1. monoclinic Sc<sub>2</sub>Ga<sub>3</sub>AlN<sub>6</sub> (100) (space group C2/m), 4.5 Å thick film: DFT-r2SCAN ionization potential 3.23 eV
2. ZrTiSi (space group P4/nmm): DFT-PBEsol ΔE<sub>f</sub> -0.84 eV per atom